Computed values

Calculations on amorphous Si0.38Sr0.38B0.24O1.5 with r²SCAN+rVV10 (remark: a learned potential made the glass) yield a mean bond distance of 2.126 Å and a formation energy per atom (E_form) of -3.04 eV per atom.
Calculations on amorphous SiMgBOxNy (Si:Mg:B = 61:23:16, O:N = 53:47) with r²SCAN+rVV10 (remark: a learned potential made the glass) yield a mean bond distance of 1.771 Å and a formation energy per atom (E_form) of -1.98 eV per atom.
With r²SCAN+rVV10, we obtain for amorphous Si66Mg22B12 oxynitride with 43% N (remark: a learned potential made the glass) a mean bond distance of 1.767 Å and a formation energy per atom (E_form) of -2.05 eV per atom.
Calculations on amorphous SiMgBOxNy (Si:Mg:B = 54:30:16, O:N = 56:44) with r²SCAN+rVV10 (remark: a learned potential made the glass) yield a mean bond distance of 1.793 Å and a formation energy per atom (E_form) of -2.04 eV per atom.